{"formula": "gaseous SnF3(OH)⁻", "case": "doublet, anion of: trifluoro(hydroxo)tin", "xc": "ωB97X-D3(BJ)", "widest F–Sn–O angle [deg]": 104}